Task: estimate the r2SCAN result for orthorhombic AlFe6Nb5 in Immm.
Answer: shortest Nb–Fe bond length 2.59 Å and shortest Fe–Al bond length 2.64 Å

Task: estimate the r2SCAN result for rhombohedral GdO4Pa in R-3m.
Answer: shortest Pa–O bond length 2.17 Å and shortest Gd–O bond length 2.41 Å

Task: estimate the r2SCAN+rVV10 result for orthorhombic CuInTe2 in Pmn21.
Answer: shortest Cu–Te bond length 2.56 Å and shortest In–Te bond length 2.74 Å

Q: What does r2SCAN give for rhombohedral Ag3S8Ti3 in R-3m?
A: The shortest Ti–S bond length is 2.42 Å and the shortest Ag–S bond length is 2.47 Å.

Q: What does r2SCAN+rVV10 give for Tl3PbU3Se8 in R-3m?
A: The shortest U–Se bond length is 2.85 Å, the shortest Pb–Se bond length is 3.05 Å and the shortest Tl–Se bond length is 3.28 Å.

Task: estimate the r2SCAN result for Sr2Ag2TeSeF2 in P4mm.
Answer: shortest Sr–F bond length 2.50 Å, shortest Ag–Se bond length 2.79 Å and shortest Ag–Te bond length 2.89 Å

Task: estimate the r2SCAN result for trigonal Ga6RhSr2 in P-3m1.
Answer: shortest Rh–Ga bond length 2.59 Å and shortest Sr–Ga bond length 3.16 Å

Task: estimate the r2SCAN+rVV10 result for hexagonal AgCuSb2Sr2 in P-6m2.
Answer: shortest Ag–Sb bond length 2.68 Å, shortest Cu–Sb bond length 2.68 Å and shortest Sr–Cu bond length 3.44 Å